First-principles data

Formula, Space group, Theory, n-type DOS effective mass [m_e], Effective density of states in the conduction band at 300 K [per cm³], E_CB2 − E_CB1 [eV], Hole mass [m_e], Hole density-of-states effective mass [m_e], Effective density of states at the valence band edge at 300 K [per cm³]
rhombohedral Ba3La4O9, "R3, #146", r²SCAN, 0.68, 1.4e+19, 1.04, 3.7, 4.2, 2.2e+20